First-principles data

crystal	space group	system	method	remark	surface energy [J/m2]
Ta4GeSi	P4/mcc, No. 124	(101) facet, 3.9 Å film	hybrid DFT (HSE06)	doubtful: it includes the strain energy of another functional's geometry	2.42
Y2CoSi2	C2/m, No. 12	(010) facet, 4.1 Å film	DFT (r2SCAN)	-	1.67
Ba2MgAl2As4	C2/m	(010) surface, 6.1 Å film	DFT-PBEsol	doubtful: the cell's symmetry or starting geometry may have kept it from a lower structure	0.90
TaRu2	I41/amd, No. 141	(001) facet, 18.0 Å film	BEEF-vdW	doubtful: it includes the strain energy of another functional's geometry	2.74
BaCu2GaS4	I-42m	(100) surface, 9.5 Å film	DFT (r2SCAN)	doubtful: the cell's symmetry or starting geometry may have kept it from a lower structure	0.38
MgLaSi2	I41/amd	(110) surface, 7.6 Å film	hybrid DFT (HSE06)	doubtful: it includes the strain energy of another functional's geometry	1.06
CdZnS2	Pmn21, No. 31	(110) facet, 13.7 Å film	rev-vdW-DF2	doubtful: it includes the strain energy of another functional's geometry	0.48
CuAuSn	I4/mmm, No. 139	(100) facet, 4.1 Å film	r2SCAN+SOC	-	0.91